Computed values

crystal, theory, energy change from the start [eV]
"Si: the Si(001) surface with 1 B, 1 Cl and 3 H added, and 1 Si removed, structure c5c66f", r2SCAN meta-GGA, -3.86